Computed values

hybrid DFT (HSE06) run on La4Bi2S9 [Pnma], (001) surface, ending in S over Bi, from the bulk band edges finished: ionization potential = 5.29 eV
DFT (r2SCAN) run on In2GeS4 [Pnma, #62], (301) surface plane, terminated by 2 S over 2 S and In, from the bulk band edges finished: ionization potential = 5.96 eV
hybrid DFT (HSE06) run on SrFe2OS2 [Pmmn, #59], (031) surface plane, terminated by a half-occupied layer of O over 2 S, from the bulk band edges finished: ionization potential = 5.98 eV
hybrid DFT (HSE06) run on Ag3BiTe3 [R-3, #148], (10-10) surface plane, terminated by Ag3BiTe3 over Ag3BiTe3, from the bulk band edges finished: ionization potential = 5.31 eV
hybrid DFT (HSE06) run on CdIn2SiAs4 [I-42m, #121], (110) surface plane, terminated by CdSiAs2 over As, from the bulk band edges finished: ionization potential = 5.46 eV
hybrid DFT (HSE06) run on Ni3Se4O10Cl2 [C2/m, #12], (010) surface plane, terminated by NiCl2 over 3 O, from the bulk band edges finished: ionization potential = 7.88 eV
DFT (r2SCAN) run on La4O4Se3 [Amm2, #38], (010) surface plane, terminated by Se (out of La4O4Se3) over La4O4Se (out of La4O4Se3) and La4O4Se3, from the bulk band edges finished: ionization potential = 5.06 eV
hybrid DFT (HSE06) run on InAsSe3 [Cmc21, #36], (150) surface plane, terminated by Se over AsSe, from the bulk band edges finished: ionization potential = 5.65 eV